Calculated properties

Task: estimate the HISS result for the N dopant at the O site of amorphous In-Ga-O with cation ratio In:Ga = 1:1 (In–O bond distances of 2.05, 2.06 and 2.09 Å at this oxygen site before the defect is introduced) (remark: a learned potential made the glass; not checked against measurements, and a related check on crystals missed; one site in one model).
Answer: (1-/1+) defect level below the bottom of the conduction band 0.80 eV and (1-/1+) defect level above the top of the valence band 2.70 eV